{"compound": "loss of one H atom from adsorbed CH2CNC to the Ru(10-15) surface, leaving CHCNC* and H*", "method": "rev-vdW-DF2", "remark": "this method missed its lab check", "E_a from the adsorbed reactant [eV]": 0.88}